Computed values

Q: What does HSE06 give for Au on Si's site in 3C-SiC (space group F-43m) (3C polytype, charge -2, spin 1/2, about Cs symmetry, nucleus: Si with 4 C at 1.84 to 1.91 Å, 1.84 Å from the atom with the most spin, mean of 2 alike) (remark: the isotropic part lacks core polarization)?
A: The isotropic ²⁹Si hyperfine coupling a is 18.0 MHz and the axial ²⁹Si hyperfine coupling b (A∥ = a + 2b) is -0.28 MHz.

Task: estimate the DD-PBE0 on HSE06 geometries result for Se on Si's site next to interstitial F in diamond cubic Si (space group Fd-3m) (charge 0, spin 1/2, about Cs symmetry, nucleus: Si with 4 Si at 2.34 to 2.36 Å, 5.79 Å from the atom with the most spin, mean of 2 alike) (remark: probably depends on the cell's size; sensitive to the k-mesh; the isotropic part lacks core polarization).
Answer: isotropic ²⁹Si hyperfine coupling a -15.6 MHz and axial ²⁹Si hyperfine coupling b (A∥ = a + 2b) -0.21 MHz